Computed values

| Compound | Symmetry | System | Method | Result |
|---|---|---|---|---|
| YNbSe4 | P2/m, monoclinic | freestanding sheet, 3 layers | PBE+D3(BJ) | electron work function 5.69 eV |
| MgCdB4H16 | Cmm2 | - | DFT (r2SCAN) | mean interatomic distance between cadmium and its 12 nearest neighbouring atoms 2.334 angstrom |